Calculated properties

Task: estimate the DFT (PBEsol) result for SrB6 (strontium boride) [Pm-3m].
Answer: volume 10 Å3/atom

Q: What does HSE06@PBE give for GeSi5N8 [Pm] (-4.5% biaxial strain in the (001) plane, other dimensions held)?
A: The calculated VBM–CBM gap is 5.9 eV.